DFT results

compound	symmetry	case	functional	result	measured
Na5CuSb2	R-3m, No. 166	-	PBEsol	cell volume per atom 26.2 Å^3/atom	-
CsOs2O6	I4_1/amd, No. 141	H_{O}, 1 out of 24	r²SCAN	cell length a 7.170 Å; c-axis length 10.13 Å; average distance from the impurity site to the 2 nearest atoms 1.877 Å; change in cell volume per atom -0.378 %	-
wurtzite CdSe (10-10) surface	P6_3mc, No. 186	slab thickness = 11.4 Å	WC	electron affinity 4.65 eV	CdSe (hexagonal, P63mc): electron affinity 4.95 eV
TiMoCN	P3m1, No. 156	-	PBEsol	average DOS within approximately ±0.4 eV of the Fermi level 0.491 states/eV per atom	-
ThRu2Ge2	I4/mmm	(100) surface, 6.4 Å film	r²SCAN	average DOS within approximately ±0.2 eV of the Fermi level 0.804 states/eV per atom	-
Ca2CdC3N6	C2/m	-	MACE-MPA-0 (machine-learned potential)	bulk elastic modulus 75 GPa	-
Mg3ZnO4	Amm2	-	rigid-ion Morse (force field)	mixing energy relative to ZnO and MgO in the P42/mnm structure 0.012 meV atom⁻¹	-
Cd2ZnTe3	I-4m2, No. 119	-	PBEsol	theoretical smallest valence-to-conduction band gap at the same k-point 0.783 eV	-
Ni6CuAgAl8	Cmmm, No. 65	-	MACE-MPA-0 (machine-learned potential)	G_VRH 51.62 GPa; isotropic Young's modulus in the Voigt–Reuss–Hill (VRH) scheme 139.2 GPa; highest Γ-point phonon frequency of the simulation cell 349.9 cm^-1; mixing energy relative to Ni3AgAl4 and Ni3CuAl4 in the Cmmm structure 7.315 meV atom⁻¹	-
scheelite-type YAsO4	I41/a	(001) surface, 8.4 Å film	vdW-DF	ionisation energy 7.24 eV	-
hexagonal LiO	P63/mmc	(11-20) surface, 7.9 Å film	rSCAN	electron affinity 2.54 eV	-
ferroelectric LiNbO3 (11-20) surface	R3c, No. 161	slab thickness = 7.7 Å	LDA	ionisation energy 7.35 eV	-